With r²SCAN+rVV10, we obtain for calcium copper antimonide (Ca6CuSb2) (P-62m, hexagonal) a mean Bader charge on calcium atoms of 1.27 e, a mean Bader charge on copper atoms of -3.12 e and a mean Bader charge on antimony atoms of -2.27 e.